Calculated properties

When CuGe2As3 (Cc) is calculated with RPBE, the energy of hydrogen adsorption with the revised Perdew–Burke–Ernzerhof (RPBE) functional is -0.42 eV, the E_ads of OH (RPBE) is -0.31 eV and the H adsorption energy minus OH adsorption energy (RPBE) is -0.11 eV.
When the (001) eta-Mn3N2 surface (I4/mmm) is calculated with RPBE, the energy of hydrogen adsorption with the revised Perdew–Burke–Ernzerhof (RPBE) functional is 0.41 eV.
We ran RPBE on the (0001) Co15 Ga2 Y2 surface (R-3m) (slab: large) and found that its energy of hydrogen adsorption with the revised Perdew–Burke–Ernzerhof (RPBE) functional is -0.63 eV, its energy of nitrogen adsorption with the revised Perdew–Burke–Ernzerhof (RPBE) functional is -1.50 eV and its ΔE_H* − ΔE_N* (RPBE) is 0.86 eV.
When the (211) Ga4 Ni4 Pr3 surface (I-43m) is calculated with RPBE, the energy of hydrogen adsorption with the revised Perdew–Burke–Ernzerhof (RPBE) functional is -0.82 eV, the E_ads of NH2 (RPBE) is -0.86 eV and the H adsorption energy minus NH2 adsorption energy (RPBE) is 0.04 eV.
When the (10-10) Al5 Co2 surface (P63/mmc) is calculated with RPBE, the energy of hydrogen adsorption with the revised Perdew–Burke–Ernzerhof (RPBE) functional is -0.36 eV.
We ran RPBE on the (10-12) surface of PrPt4B (P6/mmm) (slab: large) and found that its energy of hydrogen adsorption with the revised Perdew–Burke–Ernzerhof (RPBE) functional is -0.47 eV, its energy of sulfur adsorption with the revised Perdew–Burke–Ernzerhof (RPBE) functional is -1.712 eV and its ΔE_H* − ΔE_S* (RPBE) is 1.24 eV.
When the (01-12) L11 PtCu surface (R-3m) is calculated with RPBE, the energy of hydrogen adsorption with the revised Perdew–Burke–Ernzerhof (RPBE) functional is -0.48 eV, the E_ads of OOH (RPBE) is 3.88 eV and the H adsorption energy minus OOH adsorption energy (RPBE) is -4.36 eV.
We ran RPBE on the (110) Heusler CuAuZn2 surface and found that its energy of hydrogen adsorption with the revised Perdew–Burke–Ernzerhof (RPBE) functional is 0.18 eV, its E_ads of OH (RPBE) is 0.05 eV and its H adsorption energy minus OH adsorption energy (RPBE) is 0.13 eV.